Relaxed structures from a DFT study of the reaction O-SiH(NMe2)2* + OH → O-SiH(NMe2)(NMeCH2)* + H2O (hydrogen abstraction by a radical; following O-H* + SiH(NMe2)3 → O-SiH(NMe2)2* + HNMe2; the grafted Si is bonded to one O of the surface) on α-cristobalite SiO2(101) with 4.9 single silanols per nm²

They can include metastable forms, forms that only their symmetry keeps from distorting, and reference structures, such as a clean host or a free molecule. Many lattices were held, and may come from another functional. Learned potentials proposed many of the starting structures, and made any amorphous part.

A slab (4 C, 27 H, 2 N, 64 O and 33 Si atoms, net moment 1 μB), relaxed in r2SCAN+rVV10 with the first 40 atoms held:
130
Lattice="12.8567 0 0 -2.0524 12.6918 0 0 0 27.5" pbc="T T F"
H 7.08 2.814 6
H 3.353 5.987 6
H -0.375 9.16 6
H 8.755 12.333 6
H 1.73 0.184 6.474
H 10.859 3.357 6.474
H 7.132 6.53 6.474
H 3.405 9.703 6.474
O 5.86 1.102 7.332
O 2.133 4.275 7.332
O 11.262 7.448 7.332
O 7.535 10.621 7.332
Si 6.589 2.542 7.355
Si 2.862 5.715 7.355
Si -0.866 8.888 7.355
Si 8.264 12.061 7.355
Si 2.254 0.295 7.843
O 9.267 0.518 7.773
Si 11.383 3.467 7.843
O 5.539 3.691 7.773
Si 7.656 6.64 7.843
O 1.812 6.864 7.773
Si 3.929 9.813 7.843
O 10.941 10.037 7.773
O 0 2.816 7.898
O 9.129 5.989 7.898
O 5.402 9.162 7.898
O 1.675 12.335 7.898
Si 5.232 0.017 8.345
O 2.383 1.84 8.29
Si 1.505 3.19 8.345
O 11.512 5.013 8.29
Si 10.634 6.363 8.345
O 7.785 8.186 8.29
Si 6.907 9.536 8.345
O 4.058 11.358 8.29
O 7.806 2.577 8.414
O 4.078 5.75 8.414
O 0.351 8.923 8.414
O 9.481 12.096 8.414
Si 9.109 1.722 8.847
O 10.409 2.679 8.865
Si 5.379 4.891 8.852
O 6.68 5.85 8.864
Si 1.65 8.063 8.853
O 2.953 9.02 8.866
Si 10.78 11.237 8.853
O -0.774 12.193 8.867
O 5.225 0.655 9.827
O 1.533 3.833 9.823
O 10.666 7.017 9.818
O 6.902 10.171 9.832
O 8.941 1.148 10.348
O 5.205 4.297 10.345
O 1.45 7.471 10.342
O 10.572 10.661 10.349
O 0.092 2.165 11.248
O 9.187 5.371 11.218
Si 4.573 0.43 11.284
Si 0.867 3.588 11.266
Si 9.988 6.779 11.255
O 5.456 8.546 11.301
Si 6.255 9.952 11.294
O 1.749 11.699 11.301
O 3.568 1.645 11.633
O -0.163 4.79 11.591
O 8.977 7.99 11.591
O 5.26 11.175 11.651
Si 9.431 1.394 11.871
Si 5.687 4.532 11.874
Si 1.938 7.68 11.875
Si 11.072 10.86 11.878
O 7.158 3.918 12.142
O 3.403 7.048 12.104
O -0.321 10.224 12.087
O 10.887 0.762 12.152
O 9.563 2.964 12.226
O 5.808 6.103 12.212
O 2.066 9.247 12.232
O -1.652 12.425 12.254
O 5.764 0.468 12.378
Si 12.443 1.118 12.384
O 2.02 3.62 12.398
Si 8.701 4.323 12.361
O 11.143 6.78 12.389
Si 4.938 7.455 12.391
O 7.437 9.973 12.4
Si 1.215 10.612 12.388
Si -0.391 5.914 12.737
O 8.36 0.654 12.828
Si 3.352 2.781 12.777
O 4.639 3.764 12.838
O 0.882 6.905 12.831
Si 8.75 9.1 12.751
O 10.022 10.096 12.846
Si 5.048 12.333 12.758
O 8.942 5.002 13.826
O -0.177 1.785 13.855
O 5.089 8.041 13.893
O 1.348 11.212 13.889
H 9.86 4.98 14.139
H 0.727 1.719 14.2
O 3.015 2.132 14.223
O -0.753 5.187 14.153
H 5.985 8.199 14.214
O 8.42 8.368 14.168
H 2.237 11.306 14.25
O 4.8 11.697 14.221
H -0.344 4.33 14.323
H 8.725 7.459 14.278
H 8.301 11.926 14.577
H 3.743 1.707 14.723
H 6.073 1.677 14.658
H 9.677 1.631 15.077
H 7.59 10.644 15.579
C 7.913 11.689 15.579
C 5.668 1.532 15.654
Si 5.227 12.002 15.78
C 9.255 1.273 16.028
N 6.815 12.569 15.951
H 5.333 2.412 16.197
H 8.396 1.9 16.276
H 8.741 11.783 16.293
N 6.141 0.468 16.398
H 5.057 10.73 16.505
H 10.021 1.412 16.802
C 5.804 0.469 17.815
H 4.719 0.535 17.947
H 6.27 1.318 18.332
H 4.099 12.239 18.284

A slab (4 C, 27 H, 2 N, 64 O and 33 Si atoms, net moment 1 μB), relaxed in r2SCAN+rVV10 with the first 40 atoms held:
130
Lattice="12.8567 0 0 -2.0524 12.6918 0 0 0 27.5" pbc="T T F"
H 7.08 2.814 6
H 3.353 5.987 6
H -0.375 9.16 6
H 8.755 12.333 6
H 1.73 0.184 6.474
H 10.859 3.357 6.474
H 7.132 6.53 6.474
H 3.405 9.703 6.474
O 5.86 1.102 7.332
O 2.133 4.275 7.332
O 11.262 7.448 7.332
O 7.535 10.621 7.332
Si 6.589 2.542 7.355
Si 2.862 5.715 7.355
Si -0.866 8.888 7.355
Si 8.264 12.061 7.355
Si 2.254 0.295 7.843
O 9.267 0.518 7.773
Si 11.383 3.467 7.843
O 5.539 3.691 7.773
Si 7.656 6.64 7.843
O 1.812 6.864 7.773
Si 3.929 9.813 7.843
O 10.941 10.037 7.773
O 0 2.816 7.898
O 9.129 5.989 7.898
O 5.402 9.162 7.898
O 1.675 12.335 7.898
Si 5.232 0.017 8.345
O 2.383 1.84 8.29
Si 1.505 3.19 8.345
O 11.512 5.013 8.29
Si 10.634 6.363 8.345
O 7.785 8.186 8.29
Si 6.907 9.536 8.345
O 4.058 11.358 8.29
O 7.806 2.577 8.414
O 4.078 5.75 8.414
O 0.351 8.923 8.414
O 9.481 12.096 8.414
Si 9.11 1.723 8.846
O 10.41 2.68 8.863
Si 5.378 4.891 8.855
O 6.679 5.848 8.865
Si 1.648 8.065 8.855
O 2.954 9.018 8.867
Si 10.778 11.238 8.853
O -0.772 12.19 8.866
O 5.266 0.632 9.836
O 1.532 3.832 9.823
O 10.673 7.009 9.818
O 6.889 10.158 9.839
O 8.945 1.154 10.344
O 5.187 4.304 10.35
O 1.429 7.5 10.353
O 10.557 10.675 10.351
O 0.106 2.137 11.232
O 9.156 5.364 11.195
Si 9.977 6.76 11.245
O 1.743 11.656 11.247
Si 4.594 0.375 11.276
Si 0.865 3.568 11.262
O 5.454 8.513 11.309
Si 6.249 9.924 11.304
O 3.57 1.588 11.59
O -0.173 4.757 11.598
O 8.975 7.981 11.564
O 5.254 11.142 11.679
Si 9.42 1.407 11.871
Si 5.655 4.513 11.888
Si 1.907 7.669 11.891
Si 11.049 10.859 11.883
O 7.132 3.908 12.14
O 3.374 7.038 12.091
O -0.337 10.227 12.071
O 10.876 0.772 12.152
O 9.55 2.978 12.221
O 5.759 6.077 12.264
O 2.029 9.229 12.313
O -1.672 12.418 12.29
O 5.733 0.389 12.425
Si 12.43 1.121 12.387
O 2.029 3.593 12.386
Si 8.674 4.327 12.351
O 11.124 6.745 12.384
Si 4.904 7.443 12.405
O 7.432 9.93 12.407
Si 1.199 10.611 12.365
Si 3.34 2.712 12.735
Si -0.415 5.879 12.745
O 8.34 0.659 12.798
O 4.613 3.706 12.834
O 0.855 6.878 12.835
Si 8.752 9.061 12.751
O 10.012 10.076 12.846
Si 5.058 12.304 12.791
O -0.189 1.823 13.842
O 8.899 5.046 13.801
O 1.371 11.33 13.825
O 4.998 8.052 13.901
O 2.987 1.966 14.145
H 3.279 1.048 14.225
H 0.725 1.803 14.163
H 9.801 4.985 14.153
O -0.771 5.151 14.158
H 8.659 7.348 14.191
H 5.86 8.321 14.238
O 8.471 8.296 14.156
H -0.442 4.253 14.293
O 4.939 11.672 14.269
H 7.757 11.681 14.284
H 2.07 10.979 14.387
H 6.183 2.399 14.562
C 8.06 11.54 15.322
H 8.593 10.585 15.399
C 6.18 1.921 15.55
H 5.336 1.226 15.59
H 8.771 12.343 15.575
N 7.425 1.212 15.806
Si 5.393 12.176 15.776
C 8.563 1.99 15.921
H 8.464 3.065 15.867
H 9.522 1.51 16.044
N 6.904 11.541 16.202
H 6.013 2.695 16.307
H 4.353 11.673 16.699
C 7.253 11.366 17.601
H 7.782 10.416 17.746
H 7.904 12.175 17.964
H 6.354 11.351 18.222

A slab (4 C, 27 H, 2 N, 64 O and 33 Si atoms, net moment 1 μB), relaxed in r2SCAN+rVV10 with the first 40 atoms held:
130
Lattice="12.8567 0 0 -2.0524 12.6918 0 0 0 27.5" pbc="T T F"
H 7.08 2.814 6
H 3.353 5.987 6
H -0.375 9.16 6
H 8.755 12.333 6
H 1.73 0.184 6.474
H 10.859 3.357 6.474
H 7.132 6.53 6.474
H 3.405 9.703 6.474
O 5.86 1.102 7.332
O 2.133 4.275 7.332
O 11.262 7.448 7.332
O 7.535 10.621 7.332
Si 6.589 2.542 7.355
Si 2.862 5.715 7.355
Si -0.866 8.888 7.355
Si 8.264 12.061 7.355
Si 2.254 0.295 7.843
O 9.267 0.518 7.773
Si 11.383 3.467 7.843
O 5.539 3.691 7.773
Si 7.656 6.64 7.843
O 1.812 6.864 7.773
Si 3.929 9.813 7.843
O 10.941 10.037 7.773
O 0 2.816 7.898
O 9.129 5.989 7.898
O 5.402 9.162 7.898
O 1.675 12.335 7.898
Si 5.232 0.017 8.345
O 2.383 1.84 8.29
Si 1.505 3.19 8.345
O 11.512 5.013 8.29
Si 10.634 6.363 8.345
O 7.785 8.186 8.29
Si 6.907 9.536 8.345
O 4.058 11.358 8.29
O 7.806 2.577 8.414
O 4.078 5.75 8.414
O 0.351 8.923 8.414
O 9.481 12.096 8.414
Si 9.109 1.722 8.846
O 10.409 2.679 8.863
Si 5.378 4.89 8.853
O 6.679 5.848 8.865
Si 1.649 8.065 8.856
O 2.954 9.019 8.867
Si 10.779 11.239 8.853
O -0.772 12.191 8.866
O 5.262 0.645 9.829
O 1.537 3.834 9.822
O 10.666 7.006 9.821
O 6.891 10.158 9.84
O 8.937 1.145 10.341
O 5.191 4.295 10.345
O 1.437 7.504 10.357
O 10.564 10.676 10.352
O 0.096 2.15 11.225
O 9.155 5.371 11.216
O 1.755 11.658 11.24
Si 4.588 0.388 11.266
Si 0.866 3.575 11.261
Si 9.975 6.768 11.252
O 5.461 8.516 11.316
Si 6.25 9.931 11.306
O 3.554 1.591 11.583
O -0.166 4.772 11.592
O 8.979 7.993 11.575
O 5.244 11.144 11.67
Si 9.416 1.392 11.868
Si 5.657 4.506 11.883
Si 1.913 7.681 11.897
Si 11.056 10.872 11.883
O 10.877 0.763 12.133
O 7.134 3.903 12.145
O 3.38 7.051 12.106
O -0.33 10.242 12.08
O 9.548 2.965 12.211
O 5.764 6.071 12.249
O 2.034 9.241 12.314
O -1.663 12.433 12.28
O 5.734 0.421 12.405
Si 12.425 1.128 12.376
O 2.023 3.592 12.392
Si 8.677 4.316 12.358
O 11.127 6.755 12.389
Si 4.916 7.439 12.406
O 7.432 9.952 12.412
Si 1.206 10.625 12.367
Si 3.337 2.71 12.736
Si -0.41 5.888 12.743
O 8.339 0.646 12.801
O 4.611 3.704 12.828
O 0.858 6.889 12.838
Si 8.753 9.084 12.752
O 10.017 10.092 12.847
Si 5.044 12.31 12.776
O -0.207 1.833 13.831
O 8.911 4.999 13.823
O 1.368 11.352 13.823
O 5.046 8.029 13.908
O 3.003 1.964 14.148
H 9.825 4.966 14.146
H 3.287 1.043 14.226
H 0.699 1.793 14.173
O -0.769 5.151 14.152
H 8.73 7.406 14.238
O 8.452 8.327 14.16
O 4.861 11.667 14.242
H -0.439 4.252 14.28
H 5.933 8.188 14.254
H 2.146 11.114 14.34
H 6.527 2.713 14.536
H 6.648 10.198 15.058
C 6.409 2.313 15.55
H 5.393 1.924 15.648
N 7.384 1.262 15.821
H 8.929 2.724 15.815
Si 4.88 12.291 15.77
C 8.705 1.669 15.893
H 9.478 0.925 16.02
C 6.812 10.305 16.13
H 3.471 12.264 16.239
H 6.532 3.136 16.262
H 7.873 10.546 16.284
H 6.619 9.336 16.613
N 5.953 11.342 16.665
C 6.138 11.597 18.081
H 7.162 11.932 18.297
H 5.455 12.38 18.421
H 5.943 10.694 18.675

A slab (4 C, 27 H, 2 N, 64 O and 33 Si atoms, net moment 1 μB), relaxed in r2SCAN+rVV10 with the first 40 atoms held:
130
Lattice="12.8567 0 0 -2.0524 12.6918 0 0 0 27.5" pbc="T T F"
H 7.08 2.814 6
H 3.353 5.987 6
H -0.375 9.16 6
H 8.755 12.333 6
H 1.73 0.184 6.474
H 10.859 3.357 6.474
H 7.132 6.53 6.474
H 3.405 9.703 6.474
O 5.86 1.102 7.332
O 2.133 4.275 7.332
O 11.262 7.448 7.332
O 7.535 10.621 7.332
Si 6.589 2.542 7.355
Si 2.862 5.715 7.355
Si -0.866 8.888 7.355
Si 8.264 12.061 7.355
Si 2.254 0.295 7.843
O 9.267 0.518 7.773
Si 11.383 3.467 7.843
O 5.539 3.691 7.773
Si 7.656 6.64 7.843
O 1.812 6.864 7.773
Si 3.929 9.813 7.843
O 10.941 10.037 7.773
O 0 2.816 7.898
O 9.129 5.989 7.898
O 5.402 9.162 7.898
O 1.675 12.335 7.898
Si 5.232 0.017 8.345
O 2.383 1.84 8.29
Si 1.505 3.19 8.345
O 11.512 5.013 8.29
Si 10.634 6.363 8.345
O 7.785 8.186 8.29
Si 6.907 9.536 8.345
O 4.058 11.358 8.29
O 7.806 2.577 8.414
O 4.078 5.75 8.414
O 0.351 8.923 8.414
O 9.481 12.096 8.414
Si 9.107 1.721 8.849
O 10.409 2.678 8.865
Si 5.377 4.889 8.855
O 6.679 5.846 8.867
Si 1.651 8.069 8.861
O 2.958 9.018 8.866
Si 10.777 11.238 8.851
O -0.773 12.19 8.867
O 5.274 0.657 9.821
O 1.533 3.833 9.823
O 10.659 7 9.826
O 6.91 10.158 9.835
O 8.926 1.148 10.347
O 5.179 4.288 10.345
O 10.539 10.673 10.345
O 1.456 7.547 10.382
Si 4.588 0.376 11.248
O 0.073 2.161 11.227
O 9.158 5.36 11.231
O 1.771 11.64 11.19
Si 0.863 3.577 11.262
Si 9.973 6.761 11.261
O 5.482 8.509 11.31
Si 6.262 9.93 11.293
O 3.546 1.571 11.565
O -0.15 4.788 11.599
O 8.972 7.981 11.593
O 5.255 11.148 11.626
Si 9.401 1.382 11.877
Si 5.638 4.487 11.887
Si 1.91 7.734 11.931
Si 11.049 10.869 11.869
O -0.334 10.242 12.031
O 10.864 0.76 12.144
O 7.121 3.898 12.143
O 9.526 2.951 12.241
O 3.378 7.114 12.168
O 5.73 6.052 12.255
O -1.674 12.432 12.264
O 5.737 0.404 12.387
Si 12.414 1.126 12.373
O 2.023 3.576 12.391
Si 8.662 4.308 12.367
O 11.125 6.753 12.398
Si 4.935 7.449 12.416
O 2.012 9.285 12.391
O 7.439 9.968 12.402
Si 1.184 10.676 12.365
Si 3.326 2.675 12.731
Si -0.401 5.902 12.75
O 8.332 0.629 12.824
O 4.605 3.667 12.833
Si 8.75 9.092 12.755
O 10.025 10.084 12.847
Si 5.04 12.285 12.756
O 0.853 6.918 12.853
O 1.267 11.522 13.746
O -0.206 1.823 13.831
O 8.884 4.987 13.837
O 5.143 8.046 13.91
H 3.158 0.941 14.121
O 2.991 1.899 14.125
H 0.702 1.778 14.165
H 9.796 4.958 14.164
O -0.744 5.16 14.161
H 6.053 8.219 14.191
O 8.415 8.355 14.168
O 4.848 11.58 14.186
H -0.407 4.263 14.279
H 8.717 7.445 14.275
H 5.798 1.503 14.549
H 1.939 11.352 14.46
H 3.427 9.265 15.036
H 6.982 2.546 15.346
C 6.183 1.813 15.521
H 1.749 9.343 15.612
C 2.783 9.628 15.838
Si 4.51 11.76 15.769
N 2.882 11.095 15.943
H 5.365 2.321 16.052
N 6.683 0.675 16.275
H 5.427 10.928 16.572
H 3.078 9.144 16.776
C 2.034 11.67 16.893
H 4.186 0.037 17.088
H 1.139 11.129 17.173
H 7.994 1.782 17.491
C 7.195 1.034 17.584
H 7.606 0.159 18.091
H 6.408 1.46 18.223

A slab (4 C, 29 H, 2 N, 65 O and 33 Si atoms, net moment 1 μB), relaxed in r2SCAN+rVV10 with the first 40 atoms held:
133
Lattice="12.8567 0 0 -2.0524 12.6918 0 0 0 27.5" pbc="T T F"
H 7.08 2.814 6
H 3.353 5.987 6
H -0.375 9.16 6
H 8.755 12.333 6
H 1.73 0.184 6.474
H 10.859 3.357 6.474
H 7.132 6.53 6.474
H 3.405 9.703 6.474
O 5.86 1.102 7.332
O 2.133 4.275 7.332
O 11.262 7.448 7.332
O 7.535 10.621 7.332
Si 6.589 2.542 7.355
Si 2.862 5.715 7.355
Si -0.866 8.888 7.355
Si 8.264 12.061 7.355
Si 2.254 0.295 7.843
O 9.267 0.518 7.773
Si 11.383 3.467 7.843
O 5.539 3.691 7.773
Si 7.656 6.64 7.843
O 1.812 6.864 7.773
Si 3.929 9.813 7.843
O 10.941 10.037 7.773
O 0 2.816 7.898
O 9.129 5.989 7.898
O 5.402 9.162 7.898
O 1.675 12.335 7.898
Si 5.232 0.017 8.345
O 2.383 1.84 8.29
Si 1.505 3.19 8.345
O 11.512 5.013 8.29
Si 10.634 6.363 8.345
O 7.785 8.186 8.29
Si 6.907 9.536 8.345
O 4.058 11.358 8.29
O 7.806 2.577 8.414
O 4.078 5.75 8.414
O 0.351 8.923 8.414
O 9.481 12.096 8.414
Si 9.104 1.72 8.838
O 10.408 2.674 8.868
Si 5.376 4.889 8.854
O 6.68 5.844 8.867
Si 1.654 8.07 8.86
O 2.959 9.021 8.863
Si 10.778 11.239 8.853
O -0.774 12.193 8.866
O 5.29 0.654 9.823
O 1.503 3.823 9.832
O 10.659 6.979 9.837
O 6.94 10.159 9.83
O 8.886 1.106 10.311
O 5.162 4.291 10.341
O 1.476 7.559 10.384
O 10.561 10.681 10.355
O 1.769 11.658 11.193
Si 4.605 0.381 11.251
O 0.065 2.198 11.313
Si 0.868 3.608 11.298
O 9.138 5.403 11.303
Si 9.999 6.772 11.292
O 5.537 8.499 11.311
Si 6.295 9.929 11.287
O 3.577 1.586 11.562
O 9.022 8.019 11.607
O 5.276 11.147 11.585
O -0.121 4.828 11.658
Si 9.395 1.355 11.82
Si 5.663 4.473 11.872
Si 1.957 7.763 11.923
Si 11.075 10.887 11.877
O 10.846 0.685 12.045
O 9.556 2.924 12.142
O 7.137 3.845 12.068
O 3.423 7.131 12.146
O -0.312 10.256 12.055
O 5.773 6.037 12.25
O -1.655 12.455 12.264
O 5.746 0.375 12.404
Si 12.365 1.105 12.368
O 2.056 3.585 12.395
Si 8.674 4.266 12.36
O 11.154 6.76 12.423
Si 4.982 7.437 12.412
O 2.063 9.317 12.376
O 7.463 9.992 12.403
Si 1.209 10.692 12.379
Si 3.356 2.684 12.734
Si 5.067 12.27 12.725
O 8.336 0.64 12.807
O 4.638 3.671 12.844
Si -0.346 5.958 12.808
Si 8.778 9.125 12.764
O 0.905 6.977 12.859
O 10.048 10.122 12.867
O 1.284 11.529 13.768
O 12.388 1.722 13.885
O 8.932 4.821 13.86
O 5.186 8.03 13.91
H 3.07 0.923 14.055
O 3.056 1.892 14.127
H 0.377 2.04 14.226
H 6.098 8.185 14.194
O 8.425 8.4 14.18
O 4.958 11.528 14.15
O -0.47 5.308 14.285
H 8.86 7.562 14.375
H 9.297 4.13 14.469
H 11.543 4.918 14.536
H 2.014 11.458 14.452
H 6.777 2.356 14.67
H 10.833 2.424 14.84
H 5.292 1.416 14.885
H 3.469 9.402 15.129
O 10.151 2.929 15.317
C 6.147 1.844 15.408
H 9.567 2.272 15.745
H 1.804 9.561 15.714
Si 4.624 11.828 15.71
C 2.844 9.842 15.911
N 2.971 11.314 15.906
N 6.898 0.802 16.106
H 5.769 2.585 16.12
H 5.553 11.059 16.561
H 1.098 11.67 16.782
H 4.302 0.318 16.931
C 7.952 1.239 16.888
H 3.139 9.414 16.878
C 2.149 11.924 16.955
H 7.874 2.242 17.298
H 8.521 0.492 17.428
H 2.423 11.568 17.958

A slab (4 C, 29 H, 2 N, 65 O and 33 Si atoms, net moment 1 μB), relaxed in r2SCAN+rVV10 with the first 40 atoms held:
133
Lattice="12.8567 0 0 -2.0524 12.6918 0 0 0 27.5" pbc="T T F"
H 7.08 2.814 6
H 3.353 5.987 6
H -0.375 9.16 6
H 8.755 12.333 6
H 1.73 0.184 6.474
H 10.859 3.357 6.474
H 7.132 6.53 6.474
H 3.405 9.703 6.474
O 5.86 1.102 7.332
O 2.133 4.275 7.332
O 11.262 7.448 7.332
O 7.535 10.621 7.332
Si 6.589 2.542 7.355
Si 2.862 5.715 7.355
Si -0.866 8.888 7.355
Si 8.264 12.061 7.355
Si 2.254 0.295 7.843
O 9.267 0.518 7.773
Si 11.383 3.467 7.843
O 5.539 3.691 7.773
Si 7.656 6.64 7.843
O 1.812 6.864 7.773
Si 3.929 9.813 7.843
O 10.941 10.037 7.773
O 0 2.816 7.898
O 9.129 5.989 7.898
O 5.402 9.162 7.898
O 1.675 12.335 7.898
Si 5.232 0.017 8.345
O 2.383 1.84 8.29
Si 1.505 3.19 8.345
O 11.512 5.013 8.29
Si 10.634 6.363 8.345
O 7.785 8.186 8.29
Si 6.907 9.536 8.345
O 4.058 11.358 8.29
O 7.806 2.577 8.414
O 4.078 5.75 8.414
O 0.351 8.923 8.414
O 9.481 12.096 8.414
Si 9.108 1.722 8.845
O 10.407 2.68 8.864
Si 5.376 4.887 8.851
O 6.678 5.846 8.867
Si 1.655 8.069 8.863
O 2.957 9.023 8.864
Si 10.776 11.239 8.85
O -0.773 12.189 8.867
O 5.275 0.659 9.824
O 1.531 3.838 9.821
O 10.637 7.002 9.829
O 6.905 10.157 9.83
O 8.946 1.129 10.337
O 5.165 4.26 10.324
O 10.536 10.677 10.346
O 1.501 7.548 10.391
O 0.047 2.206 11.242
O 1.77 11.673 11.214
Si 4.589 0.407 11.256
Si 0.857 3.61 11.263
O 9.135 5.429 11.306
Si 9.969 6.816 11.286
Si 6.262 9.983 11.297
O 5.453 8.583 11.382
O 3.552 1.608 11.565
O -0.138 4.836 11.593
O 8.992 8.061 11.608
O 5.27 11.228 11.578
Si 9.415 1.414 11.858
Si 5.649 4.488 11.853
Si 1.944 7.75 11.943
Si 11.06 10.9 11.86
O -0.33 10.255 12.014
O 7.119 3.869 12.094
O 5.764 6.066 12.149
O 10.864 0.773 12.174
O 9.553 2.989 12.163
O 3.409 7.147 12.247
O -1.65 12.469 12.223
O 5.723 0.438 12.412
Si 12.418 1.148 12.376
O 2.017 3.6 12.393
Si 8.645 4.312 12.377
O 11.147 6.805 12.396
Si 4.988 7.445 12.447
O 2.035 9.31 12.386
O 7.453 10.044 12.384
Si 1.182 10.686 12.365
Si 3.333 2.717 12.728
Si 5.048 12.339 12.735
O 8.322 0.706 12.815
O 4.602 3.718 12.825
Si -0.388 5.945 12.752
Si 8.762 9.172 12.771
O 0.874 6.953 12.861
O 10.042 10.157 12.874
O 1.229 11.484 13.782
O -0.193 1.808 13.85
O 8.773 4.863 13.895
O 5.453 7.857 13.942
H 3.202 0.999 14.143
O 3.004 1.948 14.13
H 0.729 1.808 14.151
H 9.649 5.138 14.194
O -0.706 5.205 14.167
O 8.529 8.489 14.223
O 4.943 11.621 14.153
H -0.436 4.284 14.253
H 7.663 8.059 14.304
H 1.989 11.359 14.398
H 4.938 8.411 14.562
H 7.098 12.245 14.848
H 8.304 11.001 15.261
H 3.035 11.341 15.447
Si 4.546 11.02 15.622
C 7.423 11.549 15.617
H 6.444 1.092 15.705
H 3.258 9.232 15.823
O 4.207 9.386 15.843
N 6.381 10.608 15.956
H 7.697 9.091 16.462
H 7.739 12.115 16.509
C 6.871 0.87 16.686
H 7.915 1.221 16.693
C 6.847 9.626 16.903
N 4.714 12.15 16.977
H 6.06 8.921 17.156
H 6.32 1.45 17.436
H 7.223 10.108 17.82
C 5.03 11.792 18.335
H 4.853 10.729 18.505
H 6.081 12.014 18.594
H 4.4 12.361 19.03

A slab (4 C, 29 H, 2 N, 65 O and 33 Si atoms, net moment 1 μB), relaxed in r2SCAN+rVV10 with the first 40 atoms held:
133
Lattice="12.8567 0 0 -2.0524 12.6918 0 0 0 27.5" pbc="T T F"
H 7.08 2.814 6
H 3.353 5.987 6
H -0.375 9.16 6
H 8.755 12.333 6
H 1.73 0.184 6.474
H 10.859 3.357 6.474
H 7.132 6.53 6.474
H 3.405 9.703 6.474
O 5.86 1.102 7.332
O 2.133 4.275 7.332
O 11.262 7.448 7.332
O 7.535 10.621 7.332
Si 6.589 2.542 7.355
Si 2.862 5.715 7.355
Si -0.866 8.888 7.355
Si 8.264 12.061 7.355
Si 2.254 0.295 7.843
O 9.267 0.518 7.773
Si 11.383 3.467 7.843
O 5.539 3.691 7.773
Si 7.656 6.64 7.843
O 1.812 6.864 7.773
Si 3.929 9.813 7.843
O 10.941 10.037 7.773
O 0 2.816 7.898
O 9.129 5.989 7.898
O 5.402 9.162 7.898
O 1.675 12.335 7.898
Si 5.232 0.017 8.345
O 2.383 1.84 8.29
Si 1.505 3.19 8.345
O 11.512 5.013 8.29
Si 10.634 6.363 8.345
O 7.785 8.186 8.29
Si 6.907 9.536 8.345
O 4.058 11.358 8.29
O 7.806 2.577 8.414
O 4.078 5.75 8.414
O 0.351 8.923 8.414
O 9.481 12.096 8.414
Si 9.11 1.724 8.845
Si 10.779 11.238 8.85
O 10.409 2.681 8.864
Si 5.377 4.891 8.857
O 6.68 5.847 8.866
Si 1.645 8.066 8.854
O 2.957 9.012 8.868
O -0.773 12.192 8.867
O 5.281 0.634 9.836
O 1.538 3.833 9.822
O 10.669 7.015 9.817
O 6.913 10.122 9.852
O 8.952 1.151 10.344
O 10.555 10.671 10.345
O 5.186 4.31 10.354
O 1.388 7.517 10.351
O 0.087 2.152 11.224
O 9.163 5.378 11.204
O 1.797 11.625 11.235
Si 4.618 0.359 11.279
Si 0.873 3.57 11.261
Si 9.986 6.773 11.251
Si 6.287 9.938 11.329
O 5.479 8.539 11.418
O 3.577 1.559 11.593
O -0.155 4.765 11.602
O 8.988 7.993 11.589
O 5.314 11.189 11.633
Si 9.422 1.412 11.869
Si 5.651 4.508 11.896
Si 1.906 7.671 11.878
Si 11.082 10.87 11.863
O 3.368 7.006 11.986
O -0.309 10.23 12.028
O 7.137 3.915 12.132
O 10.876 0.773 12.173
O 9.556 2.984 12.219
Si 8.676 4.332 12.348
O 5.743 6.069 12.294
O 2.046 9.219 12.334
O -1.648 12.433 12.254
O 5.75 0.384 12.435
Si 12.437 1.123 12.375
O 2.035 3.567 12.387
O 11.139 6.751 12.385
Si 4.866 7.423 12.426
O 7.472 9.962 12.437
Si 1.222 10.611 12.37
Si 3.348 2.684 12.736
Si -0.4 5.886 12.746
O 8.338 0.695 12.816
O 4.62 3.68 12.835
O 0.872 6.878 12.845
Si 8.798 9.091 12.765
O 10.051 10.109 12.85
Si 5.08 12.302 12.789
O -0.173 1.804 13.84
O 8.898 5.025 13.812
O 1.33 11.361 13.808
O 4.798 7.931 13.955
H 0.749 1.791 14.143
O 2.992 1.935 14.143
H 9.815 5.032 14.126
H 3.262 1.007 14.202
O -0.764 5.154 14.158
H 8.591 7.391 14.209
O 8.601 8.356 14.2
O 5.014 11.604 14.216
H -0.418 4.263 14.288
H 5.417 8.542 14.371
H 2.055 11.109 14.424
H 7.832 12.646 14.895
H 8.453 0.817 15.504
H 3.153 10.916 15.47
C 9.227 0.097 15.765
H 7.775 9.869 15.754
Si 4.63 11.206 15.786
H 4.498 0.183 15.992
H 4.235 9.055 16.115
N 6.594 11.532 16.14
O 5.005 9.628 16.181
H 9.852 0.485 16.579
H 5.376 1.609 16.568
C 7.537 10.546 16.589
C 5.125 0.564 16.799
H 8.466 11.006 16.936
N 4.259 12.434 16.945
H 7.083 9.921 17.358
H 4.524 0.56 17.72
H 7.565 1.13 17.971
C 7.098 0.139 18.094
H 5.839 12.108 18.301
H 6.462 0.188 18.988
